Q: What does r2SCAN+U give for monoclinic NaNiPO4 (Cc)?
A: The ρ_calc is 3.83 g cm⁻³.

Q: What does r2SCAN+rVV10 give for GeTeS4 (Pbca)?
A: The ρ_calc is 3.71 g cm⁻³, the signed distance to the hull of all other phases (positive above) is 35 meV per atom and the cohesion energy is 3.31 eV/atom.

Q: What does r²SCAN give for rhombohedral La2Ni17 (R-3m)?
A: The ρ_calc is 8.73 g cm⁻³, the signed distance to the hull of all other phases (positive above) is 25 meV per atom, the cohesion energy is 4.70 eV/atom and the density of states at the Fermi level is 1.00 per eV per atom.

Q: What does r2SCAN+U give for monoclinic Mn2WO5 (C2/m)?
A: The ρ_calc is 6.01 g cm⁻³ and the signed distance to the hull of all other phases (positive above) is 89 meV per atom.

Task: estimate the r²SCAN result for monoclinic Cu2Al2O5 (P2/c).
Answer: ρ_calc 5.09 g cm⁻³, signed distance to the hull of all other phases (positive above) 46 meV per atom and cohesion energy 5.38 eV/atom

In experiments on FeO (Fm-3m), the density is 5.74 g/cm³.
Q: What does r2SCAN+U give for FeO (C2/c)?
A: The ρ_calc is 5.79 g cm⁻³ and the signed distance to the hull of all other phases (positive above) is 10 meV per atom.

Task: estimate the r²SCAN result for tetragonal Co2Pd3ZnAl3 (I4mm).
Answer: ρ_calc 8.04 g cm⁻³, signed distance to the hull of all other phases (positive above) 70 meV per atom, cohesion energy 4.37 eV/atom and density of states at the Fermi level 0.50 per eV per atom

Task: estimate the r²SCAN result for tetragonal CaGa2GeN4 (I-42m) (spin polarisation off).
Answer: ρ_calc 5.14 g cm⁻³ and cohesion energy 4.46 eV/atom

Q: What does r2SCAN+U give for monoclinic Cu2GaRh3O7 (P21/m) (spin polarisation off)?
A: The ρ_calc is 6.72 g cm⁻³.

Task: estimate the r²SCAN result for trigonal W2RuSi3 (P3).
Answer: ρ_calc 10.99 g cm⁻³, signed distance to the hull of all other phases (positive above) 66 meV per atom, cohesion energy 6.35 eV/atom and density of states at the Fermi level 0.41 per eV per atom

Q: What does r²SCAN give for orthorhombic Zn3Be2O5 (Pna21)?
A: The ρ_calc is 5.13 g cm⁻³ and the cohesion energy is 4.75 eV/atom.

Task: estimate the r²SCAN result for cubic AlSi (F-43m).
Answer: ρ_calc 1.96 g cm⁻³, signed distance to the hull of all other phases (positive above) 451 meV per atom, cohesion energy 3.68 eV/atom and density of states at the Fermi level 0.66 per eV per atom

Task: estimate the r²SCAN result for rhombohedral Mg4Sc5Ti3S16 (R-3m).
Answer: ρ_calc 2.76 g cm⁻³, signed distance to the hull of all other phases (positive above) 31 meV per atom and cohesion energy 5.03 eV/atom

Q: What does r2SCAN+rVV10 give for orthorhombic MgSiTeO5 (P212121)?
A: The ρ_calc is 4.44 g cm⁻³, the signed distance to the hull of all other phases (positive above) is 120 meV per atom and the cohesion energy is 5.19 eV/atom.

Q: What does r²SCAN give for monoclinic Nb3N2 (C2/m)?
A: The ρ_calc is 8.23 g cm⁻³, the signed distance to the hull of all other phases (positive above) is 26 meV per atom, the cohesion energy is 6.92 eV/atom and the density of states at the Fermi level is 0.32 per eV per atom.

Task: estimate the r2SCAN+rVV10 result for LaSbO4 (P21/c).
Answer: ρ_calc 6.18 g cm⁻³ and cohesion energy 5.70 eV/atom

Q: What does r2SCAN+rVV10 give for orthorhombic Rb2PtCr2Se4 (Fmmm)?
A: The ρ_calc is 5.44 g cm⁻³, the signed distance to the hull of all other phases (positive above) is 97 meV per atom and the cohesion energy is 3.80 eV/atom.

Task: estimate the r²SCAN result for TaMo2N3 (P3m1).
Answer: ρ_calc 11.13 g cm⁻³, signed distance to the hull of all other phases (positive above) 48 meV per atom, cohesion energy 6.37 eV/atom and density of states at the Fermi level 0.28 per eV per atom

Task: estimate the r2SCAN+U result for orthorhombic LiMg5Ni2O8 (Immm).
Answer: ρ_calc 4.28 g cm⁻³ and signed distance to the hull of all other phases (positive above) 10 meV per atom

Task: estimate the r²SCAN result for orthorhombic Ca3O2 (Cmcm).
Answer: ρ_calc 2.55 g cm⁻³, signed distance to the hull of all other phases (positive above) 46 meV per atom, cohesion energy 4.92 eV/atom and density of states at the Fermi level 0.20 per eV per atom

Q: What does r2SCAN+rVV10 give for Cd2AsSe4F (Pbcn)?
A: The ρ_calc is 5.61 g cm⁻³, the signed distance to the hull of all other phases (positive above) is 50 meV per atom and the cohesion energy is 2.92 eV/atom.

Task: estimate the r2SCAN+rVV10 result for monoclinic V2Te3 (C2/m) (spin polarisation off).
Answer: ρ_calc 6.67 g cm⁻³, cohesion energy 3.83 eV/atom and density of states at the Fermi level 0.698 per eV per atom

Q: What does r²SCAN give for ThCr2Si2-type BaRu2As2?
A: The ρ_calc is 7.56 g cm⁻³, the signed distance to the hull of all other phases (positive above) is -157 meV per atom, the cohesion energy is 4.89 eV/atom and the density of states at the Fermi level is 0.34 per eV per atom.

Task: estimate the GGA-PBEsol result for Hf5Ti12Pd6Cu2 (I4/mmm).
Answer: ρ_calc 9.03 g cm⁻³, signed distance to the hull of all other phases (positive above) 32 meV per atom and density of states at the Fermi level 0.72 per eV per atom